First-principles data

- thermal ALD growth of Mo on the Mo(110) surface by alternating pulses of (η5-C5H5)Mo(CO)2(NO) and O₂, doses: 10 Pa for 2 s then 100 Pa for 10 s, with 5 s purges: a mean-field microkinetic model on r²SCAN+rVV10//rev-vdW-DF2 (worse than guessing on published processes) (remark: this model missed its lab check; the model has no sink for the precursor's carbon, so any that stays limits growth; saturation is unsure, as dense layers rebuild the surface; self-limited growth, with solid MoO2 favoured; not yet steady) net Mo GPC at 300 °C 0.17 atoms/nm²
- monoclinic HfO2(001) between Ti3AlC(001) electrodes, added Al atom (bonded to 4 O at 1.77 to 1.82 Å; 2.8 Å into the monoclinic HfO2(001) from the electrode's outer plane) at Al on Hf's site (2.8 Å into the monoclinic HfO2(001) from the electrode's outer plane) in a stack: LAK ΔSCF on r²SCAN geometries (remark: atoms' shifts narrowly missed their lab check; one small model of the interface; the stack's own moments are left out; the frozen core made Al's shifts 12% off in test molecules) Al 2p core-level shift (CLS) referenced to the mean binding energy within the electrode in the absence of the defect 3.22 eV
- 1.56 at.% Pb-substituted Ge (Fd-3m, impurity density 6.8×10²⁰ cm⁻³), neutral dopants in a periodic supercell, undoped r2SCAN lattice parameters, without SOC, CBM taken at L: DFT (r2SCAN) (remark: not checked against measurements) electron–dopant scattering potential (rms matrix element × cell volume) for states 0.96 Å⁻¹ apart and 0.02 eV from the band edge 40 eV Å³
- clean GaN(0001)-2×2 with Ga adatoms, band of the symmetric stretch of H bonded to two Ga (mixed with the antisymmetric stretch of H bonded to two Ga; one mode per cell) at the reacting site after the step H2O(g) → OH* + H* (at an adatom and the nearest rest atom (bare Ga and bare Ga)), 1.0 nm² cell: rev-vdW-DF2 (remark: not checked against measurements; the product may have lower forms) infrared intensity I_⊥ (per cell, field perpendicular to the surface plane) 1.2 km/mol
- a-InGaZnO₄ containing one excess H2O as molecular water or two hydroxyls, charge 0, as two hydroxyls, with O bonded to Zn at 1.92 Å, In at 2.11 Å, Zn at 2.24 Å, and O bonded to Ga at 1.96 Å, Zn at 2.17 Å, Ga at 2.20 Å: DFT (r2SCAN) (remark: a learned potential made the glass) highest harmonic frequency from a partial Hessian of the defect atoms only 3555 1/cm, mean Bader atomic charge Q_B of the specified O atoms -1.28 e
- the reaction Al(C2H5)3* → Al(C2H5)2* + C2H5* on Al-terminated RuAl(100) precovered with 22.3 Ru per nm², 1.07 nm² cell: RPBE//rev-vdW-DF2 (remark: the program warned about an electronic state; the layer is metastable; no saddle, as the path falls straight to the products; a reactant or product has no intact minimum; further bonds break past the saddle) E_max(proposed path) − E(gas-phase reactant) -1.91 eV
- isolated system of one neutral manganese atom and one neutral barium atom, lowest-energy electronic solution found, vs. two non-interacting atoms: scalar-relativistic PBE0 (remark: not checked against measurements) interaction energy at a separation of 0.3 Å 8587.2 eV, interaction energy at a separation of 0.35 Å 5797.9 eV, interaction energy at a separation of 0.4 Å 4070.4 eV, interaction energy at a separation of 0.45 Å 2908.5 eV, interaction energy at a separation of 0.5 Å 2077.9 eV, interaction energy at a separation of 0.6 Å 1118.9 eV
- the aqueous oxidation of the Si-Si bond of Si(OSiH3)(SiH3)2-SiH3 (a cluster model of silicon under its native oxide) by peracetic acid, 3 further explicit waters, etchant at 1 mol/L, multistep oxidation: LC-ωPBE-D3(BJ)/SMD//B3LYP-D4 (remark: this method missed its lab check; in ωB97M-V/SMD it lies below a neighboring minimum, so is no barrier from that side) G(TS1) − ΣG(isolated reactants) at 25 °C (Si–O bond formation and 2 H transfers) 71.8 kJ mol⁻¹
- gas-phase reaction Sr(hfac)2 → Sr(hfac) + hfac, hfac: hexafluoroacetylacetonato: r²SCAN-D4//PBE0-D3(BJ) (remark: not checked against measurements) BDE at 298 K 499.6 kJ mol⁻¹
- cadmium telluride (CdTe) [F4̄3m, no. 216], glide on (001) with slip vector 1/2[110], d = 1.64 Å between the atomic planes on either side of the cut: HSE06 on r²SCAN geometries (remark: not checked against measurements) γ_us (normal and lateral relaxation) 964 mJ/m²
- AlH₂Cl on the Al-terminated (001) surface of θ-phase CuAl₂: detailed balance with unit sticking on rev-vdW-DF2 (remark: this method missed its lab check on binding energies) lg(k_des/s⁻¹) at T = 200 °C -1.1, lg(k_des/s⁻¹) at T = 300 °C 2.0, lg(k_des/s⁻¹) at T = 400 °C 4.1
- beta-Si3N4 [P63/m], Si on N's site next to a vacancy of N, charge +2, on the N site with 3 Si at 1.73 to 1.74 Å and the N site with 3 Si at 1.73 Å, atom: Si with 4 N at 1.68 to 1.94 Å, 2.6 Å from the defect: HSE06 ΔSCF on r²SCAN geometries (remark: such values missed their lab check; the frozen core may make Si's shifts 10 to 20% too large) Si 2p core-level shift (CLS) referenced to the ideal bulk crystal 1.36 eV